Crystal	Case	Theory	Remark	Infrared band strength per cell, summed over the two in-plane axes [km/mol]
dimerized Si(100) slab (2×1 reconstruction, one terminal H per dimer atom)	band of the C-C stretch of CH bonded to two C and Hf (2 modes per cell) at the reacting site after the step Si-H* + HfCp(NMe2)3 → Si-Hf(C5H5)(NMe2)2* + HNMe2, 1.2 nm² supercell	PBEsol	not checked against measurements; the product may have lower forms; rough, from few k-points	7.7